1. CsPb2MnBr8 in P-1: r2SCAN+U+rVV10 band centre from the Fermi level (filled shells, Mn 3d) -3.96 eV, electrons per atom (filled shells, Br 4p) 5.4, band centre from the Fermi level (filled shells, Br 4p) -2.01 eV
2. Ca3Au2Zn9 in Immm: DFT (r2SCAN) colour CIELAB (L*) 86, colour CIELAB (a*) 1, colour CIELAB (b*) 3, colour CIELAB (C*) 3